Computed values

When Cd$_4$Sc (I4/m) (-3% uniaxial strain along [001], other dimensions held) is calculated with DFT-PBEsol, the mean distance to the nearest neighbour is 2.936 Å, the shortest distance from Sc to its first shell of neighbours is 3.036 Å and the longest distance from Sc to its first shell of neighbours is 3.116 Å.
We ran DFT-PBE on a freestanding sheet of ZrWS$_4$ and found that its mean distance to the nearest neighbour is 2.460 Å, its height between the outermost atoms is 3.208 Å, its lattice constant a is 3.340 Å, its lattice constant b is 5.931 Å and its mean distance from the Zr site to its 6 nearest neighbours is 2.565 Å.
When chalcopyrite copper indium sulfide (I-42d) (+2% biaxial strain in the (001) plane, other dimensions held) is calculated with DFT-PBE, the mean distance to the nearest neighbour is 2.414 Å, the shortest distance from Cu to its first shell of neighbours is 2.371 Å and the longest distance from Cu to its first shell of neighbours is 2.371 Å.
When Sn$_4$PbS$_5$ (I4/mmm) (+1.5% biaxial strain in the (001) plane, other dimensions held) is calculated with DFT-PBEsol, the mean distance to the nearest neighbour is 2.849 Å, the shortest distance from S to its first shell of neighbours is 2.823 Å and the longest distance from S to its first shell of neighbours is 2.955 Å.